1. GeSi2N4 (P21/m), +1% biaxial strain in the (100) plane: GFN1-xTB (tight binding) calculated bandgap 3.54 eV
2. rhombohedral Pb6SnS7 (lead tin sulfide) (R-3, no. 148), uniaxially strained by -3% along [11-20], zero transverse strain: PBE (remark: doubtful: the gap is so narrow that the bands may be crossed or inverted) calculated bandgap 0.13 eV
3. hexagonal GeSb4Te7 (P-3m1, no. 164), ε_biax = +2.4% in the (0001) plane: HSE06@PBE (remark: doubtful: the step to a band edge, which was taken from another method's bands, may not hold here) calculated bandgap 0.20 eV; vs lab value: GeSb4Te7 (amorphous): optical gap = 0.5 eV (film, optical transmission)
4. hexagonal LiCaP (lithium calcium phosphide) (P-62m, no. 189): PBEsol+D3(BJ) calculated bandgap 1.34 eV
5. rhombohedral ZnCdSn2O6 (zinc cadmium tin oxide) (R3, no. 146): HSE06@PBE calculated bandgap 2.64 eV
6. InGaSSe (P-3m1), +2.4% biaxial strain in the (0001) plane: r2SCAN calculated bandgap 0.60 eV
7. cubic ZnSO4 (F-43m, no. 216): HSE06@PBE calculated bandgap 6.20 eV
8. SnSe2, sheet, +6% biaxial strain in its plane: PBEsol calculated bandgap 0.94 eV